Sc2ZrZn (P4/mmm), (110) surface, 6.8 Å film / HISS / calculated bandgap 0.0 eV
AlNiRuMg (F-43m) / r2SCAN / density of states within about 0.4 eV of the Fermi energy 0.402 states/eV per atom
PtAs (P63/mmc), (10-10) surface plane, 13.4 Å thick film / HISS / density of states within about 0.2 eV of the Fermi energy 0.383 states/eV per atom
VTiO4 (C2/m), (001) surface plane, 18.5 Å thick film / MVS / maximum local spin moment 0.969 Bohr magnetons
MnFe2CoNi2 (P4/mmm), (110) surface, 6.9 Å film / SOGGA / magnetic moment 2.0 μB per atom
InVTiC (P63mc), neutral Ti self-interstitial, 32-atom supercell, elemental reference states / SevenNet-0 (machine-learned potential) / ΔE_f 3.2 eV
CrY3BeS7 (P63), substitutional Sb on the S site (site 2 of 3), 1 of 14 replaced / TASK (remark: not the ground state) / total spin magnetic moment of the cell 5 Bohr magnetons / maximum local spin moment 3.389 Bohr magnetons
BeRbCl3 (C2/m), substitutional F on the Cl site (4-fold site), 1 of 18 replaced / HSE06 / unit cell dimension a 11.35 Å / lattice parameter b 8.855 Å / lattice constant c 5.429 Å / mean separation between the doped site and its nearest neighbour (NN) 1.460 Å / change in average atomic volume -1.357 %
ZrAl2PbO6 (P-3m1), (11-20) surface plane, 6.9 Å thick film / MACE-MPA-0 (machine-learned potential) / surface energy γ 0.3 J/m²
Sn3Cd2MgO6 (P1), substitutional In on the Cd site (site 1 of 2), 1 of 4 replaced / optB88-vdW / calculated largest gap near E_F 1.194 eV / calculated HOMO-LUMO gap 0.000 eV
Ti4CrN4 (I4/m) / PBEsol / E_f -1.6 eV per atom
NbTiCAs (P-3m1), (11-20) surface plane, 8.1 Å thick film / r²SCAN+D3(BJ)-ATM / workfunction 4.2 eV
Al4GaP4Sb (C2) / r2SCAN / conduction-band effective mass 0.36 mₑ
V2O5 (C2/m), 2D sheet, number of layers: 1 / LDA / E_f -2.4 eV per atom
Au2Sb (P63/mmc), (11-20) surface plane, 8.3 Å thick film / rev-vdW-DF2 / calculated bandgap 0.0 eV
Ti2MgO4 (I41/amd), substitutional Cu on the Mg site, 1 of 4 replaced / LDA (remark: doubtful: the cells may differ in a second way, such as a distortion that only some of them made, so their differences needn't come from the stated change) / density of states within about 0.4 eV of the Fermi energy 0.447 states/eV per atom